When the reaction O-SiMe3* + NH2 → O-SiMe2(CH2)* + NH3 (hydrogen abstraction by a radical; following O-H* + SiMe3(NMe2) → O-SiMe3* + HNMe2; the grafted Si is bonded to one O of the surface) on α-cristobalite SiO2(101) with 4.9 single silanols per nm² (1.63 nm² cell) is calculated with transition-state theory on HSE06-D3(BJ)//r2SCAN+rVV10 (remark: not checked against measurements; depends on whether the radical takes a hydrogen bond), the log10 of the number of barrier crossings per second per free site from the gas at 1 Torr, 100 °C is 0.4, the log10 of the number of barrier crossings per second per free site from the gas at 1 Torr, 200 °C is 1.0, the log10 of the number of barrier crossings per second per free site from the gas at 1 Torr, 300 °C is 1.4, the log10 of the number of barrier crossings per second per free site from the gas at 1 Torr, 400 °C is 1.7, the log10(k/s⁻¹) from the adsorbed state at 100 °C is 5.5 and the log10(k/s⁻¹) from the adsorbed state at 200 °C is 7.1.

We ran transition-state theory on RPBE//r2SCAN+rVV10 on the reaction SiHCl3(g) → SiHCl2* + Cl* (dissociative adsorption) at two bonded surface atoms (bare Si and bare Si) on otherwise H-covered Si(110) (1.25 nm² cell) (remark: r2SCAN+rVV10 missed its lab check on barriers) and found that its log10 of the number of barrier crossings per second per free site from the gas at 1 Torr, 400 °C is -3.9, its log10 of the number of barrier crossings per second per free site from the gas at 1 Torr, 600 °C is -2.7, its log10 of the number of barrier crossings per second per free site from the gas at 1 Torr, 800 °C is -1.9 and its log10 of the number of barrier crossings per second per free site from the gas at 1 Torr, 1000 °C is -1.4.

We ran transition-state theory on RPBE//r2SCAN+rVV10 on the reaction SiH3CH3(g) → SiH2CH3* + H* (dissociative adsorption; SiH2CH3 goes to the Ge atom and H to the Si atom) at two neighbouring rebonded atoms at a step's foot (bare Si and bare Ge) on stepped silicon (001)-(2×1) surface, rebonded SB edge structure, all other surface sites capped by H (4.73 nm² supercell) (remark: r2SCAN+rVV10 missed its lab check on barriers) and found that its log10 of the number of barrier crossings per second per free site from the gas at 1 Torr, 400 °C is 1.3, its log10 of the number of barrier crossings per second per free site from the gas at 1 Torr, 600 °C is 1.5, its log10 of the number of barrier crossings per second per free site from the gas at 1 Torr, 800 °C is 1.7 and its log10 of the number of barrier crossings per second per free site from the gas at 1 Torr, 1000 °C is 1.8.

When the ligand transfer F* + SiHCl(CH3)2 → Cl* + SiHF(CH3)2, which hands Cl to a top Al atom (originally bonded to 2 O and 2 F) on amorphous Al2O3 with 7.2 F/nm² (1.11 nm² supercell) is calculated with transition-state theory on rev-vdW-DF2//r2SCAN+rVV10 (remark: r2SCAN+rVV10 missed its lab check on barriers; one patch of a glass that a learned potential made; the barrier may be largely the molecule's release from another site; the surface is metastable, as it has a lower form), the common logarithm of the reaction frequency per free site in s⁻¹ at 150 °C, gas supplied at 1 Torr is -2.4, the common logarithm of the reaction frequency per free site in s⁻¹ at 250 °C, gas supplied at 1 Torr is -1.9, the common logarithm of the reaction frequency per free site in s⁻¹ at 350 °C, gas supplied at 1 Torr is -1.6, the log10(k/s⁻¹) from the adsorbed state at 150 °C is 1.8, the log10(k/s⁻¹) from the adsorbed state at 250 °C is 3.8 and the log10(k/s⁻¹) from the adsorbed state at 350 °C is 5.2.

We ran transition-state theory on ωB97M-V//r2SCAN+rVV10 with a CCSD(T) cluster correction on the reaction Si2H6(g) + H* → SiH3* + SiH4(g) (exchange with a surface group; the molecule's Si atom gives one of its own H atoms to the leaving group, and takes the surface's) at a surface Si atom on Si(001)-(2×1):H with a single C atom directly beneath the reaction site (2.36 nm² supercell) (remark: not checked against measurements) and found that its log10 of the number of barrier crossings per second per free site from the gas at 1 Torr, 400 °C is -10.4, its log10 of the number of barrier crossings per second per free site from the gas at 1 Torr, 600 °C is -7.4, its log10 of the number of barrier crossings per second per free site from the gas at 1 Torr, 800 °C is -5.4, its log10 of the number of barrier crossings per second per free site from the gas at 1 Torr, 1000 °C is -4.1, its log10(k/s⁻¹) from the adsorbed state at 400 °C is -3.0 and its log10(k/s⁻¹) from the adsorbed state at 600 °C is 0.6.

When the etch step (*N)2SiF2 + H2O(g) → (*N)SiF2(OH) + *NH (H2O breaking the Si-N back bond; once the site has reacted with 1 HF) on amorphous Si3N4 with 4.3 F and 4.3 NH per nm² (Si site with initial d(Si–F) = 1.58, 1.58 Å and d(Si–N) = 1.73, 1.74 Å, 1.16 nm² supercell) is calculated with transition-state theory on ωB97M-V//r2SCAN+rVV10 (remark: r2SCAN+rVV10 missed its lab check on barriers; its edge-sharing tetrahedra may be unusually reactive; one patch of a glass that a learned potential made; one site of one small amorphous model; the surface is metastable, as it has a lower form), the common logarithm of the reaction frequency per free site in s⁻¹ at 25 °C, gas supplied at 1 Torr is -15.8, the common logarithm of the reaction frequency per free site in s⁻¹ at 250 °C, gas supplied at 1 Torr is -8.2, the common logarithm of the reaction frequency per free site in s⁻¹ at 600 °C, gas supplied at 1 Torr is -4.0, the log10(k/s⁻¹) from the adsorbed state at 25 °C is -14.0, the log10(k/s⁻¹) from the adsorbed state at 250 °C is -3.1 and the log10(k/s⁻¹) from the adsorbed state at 600 °C is 2.6.

When the reaction H2(g) → H* + H* (dissociative adsorption; H goes to the Ga adatom and H to the Ga rest atom) at an adatom and the nearest rest atom (bare Ga and bare Ga) on clean Ga-adatom GaN(0001)-(2×2) surface (1.05 nm² supercell) is calculated with transition-state theory on rev-vdW-DF2//r2SCAN+rVV10 (remark: r2SCAN+rVV10 missed its lab check on barriers), the log10 of the number of barrier crossings per second per free site from the gas at 1 Torr, 700 °C is 2.6, the log10 of the number of barrier crossings per second per free site from the gas at 1 Torr, 900 °C is 2.8 and the log10 of the number of barrier crossings per second per free site from the gas at 1 Torr, 1100 °C is 3.0.

When the reaction Zn(C2H5)2(g) + H* → ZnC2H5* + C2H6(g) (exchange with a surface group; the molecule's C atom bonds to the surface group's H atom, and the rest of the molecule stays on the surface) at a surface P atom on H-covered InP(001), 2×2 reconstructed (one hydrogen bonded to each dimer, in-plane cell area 1.39 nm²) is calculated with transition-state theory on r2SCAN+rVV10 (remark: not checked against measurements), the log10 of the number of barrier crossings per second per free site from the gas at 1 Torr, 400 °C is -0.7, the log10 of the number of barrier crossings per second per free site from the gas at 1 Torr, 550 °C is -0.4, the log10 of the number of barrier crossings per second per free site from the gas at 1 Torr, 700 °C is -0.1, the log10(k/s⁻¹) from the adsorbed state at 400 °C is 5.7, the log10(k/s⁻¹) from the adsorbed state at 550 °C is 7.0 and the log10(k/s⁻¹) from the adsorbed state at 700 °C is 7.8.

We ran transition-state theory on r2SCAN+rVV10 on the etch step NF3(g) → F (on 2 Hf) + NF2 (on 1 Hf) (NF3 breaking its N-F bond) on unmodified (001) face of monoclinic-phase HfO2 (1.06 nm² supercell) (remark: not checked against measurements; the surface is metastable, as it has a lower form) and found that its common logarithm of the reaction frequency per free site in s⁻¹ at 600 °C, gas supplied at 1 Torr is 4.3, its log10(k/s⁻¹) from the adsorbed state at 25 °C is 11.2, its log10(k/s⁻¹) from the adsorbed state at 250 °C is 11.8 and its log10(k/s⁻¹) from the adsorbed state at 600 °C is 12.2.

We ran transition-state theory on HSE06-D3(BJ)//r2SCAN+rVV10 on the ligand transfer F* + SiHCl(CH3)2 → H* + SiFCl(CH3)2, which hands H to a top Zn atom (originally bonded to 4 F and 1 O) on fluorinated wurtzite ZnO(10-10), with 11.9 F per nm² (1.34 nm² cell) (remark: r2SCAN+rVV10 missed its lab check on barriers; other bonds change too; the surface is metastable, as it has a lower form) and found that its common logarithm of the reaction frequency per free site in s⁻¹ at 150 °C, gas supplied at 1 Torr is -0.2, its common logarithm of the reaction frequency per free site in s⁻¹ at 250 °C, gas supplied at 1 Torr is -0.1, its common logarithm of the reaction frequency per free site in s⁻¹ at 350 °C, gas supplied at 1 Torr is 0.0, its log10(k/s⁻¹) from the adsorbed state at 150 °C is 5.4, its log10(k/s⁻¹) from the adsorbed state at 250 °C is 6.7 and its log10(k/s⁻¹) from the adsorbed state at 350 °C is 7.6.

When the reaction SiH2I2(g) → SiH2I* + I* (dissociative adsorption) at two bonded surface atoms (bare Ge and bare Ge) on otherwise H-passivated Ge(110) surface (1.36 nm² supercell) is calculated with transition-state theory on rev-vdW-DF2//r2SCAN+rVV10 (remark: r2SCAN+rVV10 missed its lab check on barriers), the log10 of the number of barrier crossings per second per free site from the gas at 1 Torr, 300 °C is 1.5, the log10 of the number of barrier crossings per second per free site from the gas at 1 Torr, 400 °C is 1.3, the log10 of the number of barrier crossings per second per free site from the gas at 1 Torr, 500 °C is 1.2, the log10(k/s⁻¹) from the adsorbed state at 300 °C is 10.0, the log10(k/s⁻¹) from the adsorbed state at 400 °C is 10.3 and the log10(k/s⁻¹) from the adsorbed state at 500 °C is 10.5.

When the etch step Cl2(g) → Cl (on 1 O) + Cl (on 1 Ti) (Cl2 breaking its Cl-Cl bond) on bare r-TiO2(110) (r = rutile) (1.15 nm² supercell) is calculated with transition-state theory on rev-vdW-DF2//r2SCAN+rVV10 (remark: not checked against measurements; sensitive to the slab's thickness), the common logarithm of the reaction frequency per free site in s⁻¹ at 25 °C, gas supplied at 1 Torr is -0.5, the common logarithm of the reaction frequency per free site in s⁻¹ at 250 °C, gas supplied at 1 Torr is 0.5, the common logarithm of the reaction frequency per free site in s⁻¹ at 600 °C, gas supplied at 1 Torr is 1.2, the log10(k/s⁻¹) from the adsorbed state at 25 °C is 2.3, the log10(k/s⁻¹) from the adsorbed state at 250 °C is 6.3 and the log10(k/s⁻¹) from the adsorbed state at 600 °C is 8.4.

We ran transition-state theory on RPBE//r2SCAN+rVV10 on the ligand transfer F* + SiCl4 → Cl* + SiFCl3, which hands Cl to a top Al atom (originally bonded to 4 F and 2 O) on AlOF (amorphous) (1.39 nm² supercell) (remark: r2SCAN+rVV10 missed its lab check on barriers; a lower path may exist; one site of one small amorphous model; the starting site has a lower form) and found that its common logarithm of the reaction frequency per free site in s⁻¹ at 150 °C, gas supplied at 1 Torr is -22.3, its common logarithm of the reaction frequency per free site in s⁻¹ at 250 °C, gas supplied at 1 Torr is -17.9 and its common logarithm of the reaction frequency per free site in s⁻¹ at 350 °C, gas supplied at 1 Torr is -14.9.

When the reaction SiH4(g) → SiH3* + H* (dissociative adsorption) at the two atoms of one dimer (bare Si and bare Si) on clean Si(001)-2×1, with one P atom in the nearest like top site that isn't bonded to the site (2.36 nm² cell) is calculated with transition-state theory on RPBE//r2SCAN+rVV10 (remark: r2SCAN+rVV10 missed its lab check on barriers), the log10 of the number of barrier crossings per second per free site from the gas at 1 Torr, 400 °C is 0.0, the log10 of the number of barrier crossings per second per free site from the gas at 1 Torr, 600 °C is 0.7, the log10 of the number of barrier crossings per second per free site from the gas at 1 Torr, 800 °C is 1.2 and the log10 of the number of barrier crossings per second per free site from the gas at 1 Torr, 1000 °C is 1.5.

We ran transition-state theory on RPBE//r2SCAN+rVV10 on the ligand transfer F* + TiCl4 → Cl* + TiFCl3, which hands Cl to the added Hf atom (originally bonded to 6 F) on (100) HfF4 with one additional HfF4 unit (1.52 nm² supercell) (remark: r2SCAN+rVV10 missed its lab check on barriers; a higher saddle may lie on the way; the products lie above the transition state) and found that its common logarithm of the reaction frequency per free site in s⁻¹ at 350 °C, gas supplied at 1 Torr is -5.4.

When the etch step *ZnCl + HCl(g) → *ZnCl-Cl + H (on 1 O) (HCl splitting its H-Cl bond; once the site has reacted with 1 HCl) on bare amorphous InGaZnO4 (at a site with one Zn that starts bonded to O at 1.96, O at 1.97, O at 2.05 and Cl at 2.30 Å, 1.16 nm² cell) is calculated with transition-state theory on RPBE//r2SCAN+rVV10 (remark: not checked against measurements; a barrierless path may exist; one patch of a glass that a learned potential made; the reference surface relaxed to a lower form), the decadic logarithm of the barrier-crossing frequency per vacant site in s⁻¹ from the gas at 1 Torr and 600 °C is 2.2.